Compound  Symmetry  Case  Method  Cell volume per atom [Å³ per atom]
Ag₃H₂F  Immm  at a pressure of 1.5 GPa  r2SCAN  11.9